DFT results

Compound, Symmetry, Functional, Result
orthorhombic Ag1 Cs1 O2, "Cmcm, orthorhombic", r2SCAN meta-GGA, "n-type DOS effective mass 7.8 m0; electron effective density of states (Nc) at 300 K 5.5e+20 per cm³; energy separation to the next conduction band 0.00 eV; effective hole mass 2.9 m0; m*_DOS,h 7.2 m0; VB effective density of states at 300 K 4.8e+20 per cm³"
tetragonal Bi2 I1 O4 Tm1, "P4/mmm, tetragonal", r2SCAN meta-GGA, "n-type DOS effective mass 0.25 m0; electron effective density of states (Nc) at 300 K 3.1e+18 per cm³; energy separation to the next conduction band 1.74 eV; effective hole mass 0.72 m0; m*_DOS,h 3.3 m0; VB effective density of states at 300 K 1.5e+20 per cm³"
AgICl2, C2/m, r2SCAN+rVV10, "n-type DOS effective mass 1.2 m0; electron effective density of states (Nc) at 300 K 3.5e+19 per cm³; energy separation to the next conduction band 3.23 eV; effective hole mass 1.1 m0; m*_DOS,h 1.8 m0; VB effective density of states at 300 K 6.1e+19 per cm³"
triclinic Br6 Cu1 Rb1 Y1, "P1, triclinic", r2SCAN+rVV10, "n-type DOS effective mass 10 m0; electron effective density of states (Nc) at 300 K 8.1e+20 per cm³; E(next same-spin CB) − E(lowest CB) 3.26 eV; effective hole mass 11 m0; m*_DOS,h 7.2 m0; VB effective density of states at 300 K 4.9e+20 per cm³"